Computed values

Calculations on Sn randomly substituted for Ir in Ir (space group Fm3̄m) (mean over directions with stationary atoms, 2.9 defects for every 100 sites of the host lattice) with LDA + Kubo-Greenwood on PBEsol geometries yield a residual electrical resistivity of 12.4 μΩ-cm and a ρ_res/c (c = defect concentration) of 4.3 μΩ cm per % of sites.
Calculations on an O atom (neighbours Zn at 1.82 Å (which has 3 O), Zn at 1.94 Å (4 O), Zn at 1.94 Å (4 O); 3.07 Å from the defect) at an O vacancy with one H 2.4 Å away (charge 0; as H on metal; the missing O was bonded to 1 Ga and 3 Zn; the metals nearest to the vacant site are Ga at 1.7 Å, Zn at 2.1 Å, Zn at 2.1 Å, Zn at 2.5 Å and Ga at 3.2 Å) in amorphous Ga-Zn-O with Ga:Zn = 1:5 with LAK on r2SCAN geometries (remark: not checked against measurements; a learned potential made the glass; this form is never the stable one in HSE06) yield a ¹⁷O isotropic hyperfine coupling constant of -37.9 MHz, a ¹⁷O hyperfine principal value (smallest in magnitude) of -27.8 MHz, a ¹⁷O hyperfine principal value (intermediate in magnitude) of -28.3 MHz and an oxygen-17 principal hyperfine parameter A of largest magnitude of -57.5 MHz.